rVV10 run on ordered Si0.75Ge0.25S2 in P1 finished: calculated energy band gap = 2.17 eV
DFT (LDA) run on InNiGe in F-43m finished: mean density of states in a window of roughly ±0.4 eV centred on EF = 0.379 states/eV per atom
r2SCAN+rVV10 run on Sn3Se3S in P2_1/m, sheet, number of layers: 2 finished: ionization potential = 4.95 eV
LAK run on Rb2WClI3Br2 in Cm finished: calculated energy band gap = 0.00 eV
MACE-MPA-0 (machine-learned potential) run on Mg3InAlO6 in R3m, neutral Mg interstitial, 33-atom cell, from the pure elements finished: formation energy = 2.00 eV
DFT (r2SCAN) run on NiAl3 in Pnma, Zn substituting for Ni, 1 in 8 (remark: doubtful) finished: mean density of states in a window of roughly ±0.4 eV centred on EF = 0.256 states/eV per atom
DFT (r2SCAN) run on GaO in P41212, (001) surface, 11.2 Å film finished: γ_surf = 1.76 J/m2
MACE-MPA-0 (machine-learned potential) run on Ti2Co5Cu in I4/mmm (remark: doubtful: the cell and its end members may not have kept one structure) finished: excess enthalpy over a mechanical mixture of Pm-3m TiCu3 and Pm-3m TiCo3 = -38.42 meV atom⁻¹
DFT-PBEsol run on Cr5Co intermetallic in Cmmm, (100) facet, 4.0 Å slab (remark: doubtful) finished: WF = 4.86 eV
DFT (r2SCAN) run on Cu2Zn3 intermetallic in Fdd2 finished: a-axis length = 8.717 Å, lattice parameter b = 12.37 Å, cell length c = 4.745 Å
hybrid DFT (HSE06) run on Au6AgIn2 intermetallic in P4_2/mnm finished: mean density of states in a window of roughly ±0.4 eV centred on EF = 0.212 states/eV per atom
evGW0@r2SCAN run on orthorhombic yttrium orthoaluminate, Pd substituting for Al, 25% Pd doping finished: calculated gap between the highest occupied and lowest unoccupied levels = 3.033 eV
DFT-PBEsol run on Co2Pd3Ni4 in C2/m, (110) surface, 10.2 Å film finished: mean density of states in a window of roughly ±0.2 eV centred on EF = 1.288 states/eV per atom, spin polarisation near the Fermi level = -77.09 %, highest spin moment of any atom = 2.041 μ_B
DFT-PBEsol run on La2Pd2SiAs in P-6m2 finished: mean density of states in a window of roughly ±0.2 eV centred on EF = 0.570 states/eV per atom, G_Hill = 36.26 GPa, Young's modulus (Voigt–Reuss–Hill average) = 97.13 GPa, C11 = 173.6 GPa, C12 = 106.8 GPa, C13 = 68.63 GPa
DFT (r2SCAN) run on W3Al8 intermetallic in C2/m, (100) facet, 4.5 Å slab finished: mean NN distance = 2.618 Å, vertical distance between the film's topmost and bottommost nuclei = 3.715 Å, minimum interatomic distance = 2.404 Å
DFT (r2SCAN) run on barium niobium nitride (Ba2NbN3) in C2/c, neutral N vacancy (site 4 of 4), 24-atom host supercell finished: mean outward displacement of first-shell atoms from the defect site = 0.113 Å, maximum displacement of a host atom from its unrelaxed position = 0.188 Å
hybrid DFT (HSE06) run on iron cobalt gallium silicide (FeCoGaSi) in F-43m, (110) facet, 3.9 Å slab finished: spin polarisation near the Fermi level = 73.81 %, highest spin moment of any atom = 2.812 μ_B
HSE12s run on monoclinic indium tantalate finished: calculated maximum gap around the Fermi energy = 5.634 eV, calculated gap between the highest occupied and lowest unoccupied levels = 5.634 eV
DFT (LDA) run on Fe9Co2Pt intermetallic in P4/mmm finished: mean density of states in a window of roughly ±0.4 eV centred on EF = 0.919 states/eV per atom, spin polarisation near the Fermi level = -24.20 %, highest spin moment of any atom = 2.635 μ_B
r2SCAN+rVV10 run on calcium nickel oxide (Ca2Ni3O8) in C2/m, (110) facet, 15.0 Å slab finished: E_vac − E_CBM = 4.90 eV
DFT (r2SCAN) run on zirconium selenide (Zr5Se8) in R-3m finished: mean density of states in a window of roughly ±0.4 eV centred on EF = 0.415 states/eV per atom
hybrid DFT (HSE06) run on CoNi2Sn4 intermetallic in C2/m, (110) facet, 11.3 Å slab finished: WF = 4.49 eV
rVV10 run on selenium disulfide in P1, Sb substituting for Se (site 1 of 2), sublattice concentration 1/12 finished: calculated maximum gap around the Fermi energy = 0.427 eV, calculated gap between the highest occupied and lowest unoccupied levels = 0.427 eV
DFT (r2SCAN) run on InGaAl2BSb5 in Cm (remark: doubtful: the gap is so narrow that the bands may be inverted) finished: conduction-band effective mass = 0.08 m0
optB88-vdW run on PtZn7 intermetallic in Fm-3m, Ni substituting for Pt, sublattice concentration 1/4 (remark: doubtful: it includes the strain energy of another functional's geometry) finished: energy of substitution = 0.72 eV
SG4 run on TiTaRu6 intermetallic in P4/mmm, neutral Ru vacancy (next to 8 Ru, 2 Ta and 2 Ti), pure-element reservoirs, 32-atom supercell (remark: doubtful: it includes the strain energy of another functional's geometry) finished: formation energy = 2.39 eV
rVV10 run on TiSn3S3Se5 in Pm finished: lowest optical phonon frequency at Γ (imaginary shown as negative) = 48.48 cm⁻¹
hybrid DFT (HSE06) run on ordered NaBr0.2I0.8 in I4/mmm, (001) facet, 15.8 Å slab finished: calculated smallest valence-to-conduction band gap at the same k-point = 4.753 eV
hybrid DFT (HSE06) run on GeI2 in P-3m1, sheet, 1 layer finished: calculated smallest valence-to-conduction band gap at the same k-point = 3.228 eV
DFT-PBEsol run on ordered Sn0.2Ge0.8 in I4_1/a, In substituting for Sn, sublattice concentration 1/6 finished: mean density of states in a window of roughly ±0.4 eV centred on EF = 0.154 states/eV per atom
DFT (LDA) run on Sr2SnPbH12 in R-3 (remark: doubtful: it includes the strain energy of another functional's geometry) finished: formation enthalpy = -0.06 eV/atom
DD-r2SCANH run on RbMg4Bi3 intermetallic in P4/mmm finished: calculated maximum gap around the Fermi energy = 1.175 eV, calculated gap between the highest occupied and lowest unoccupied levels = 1.175 eV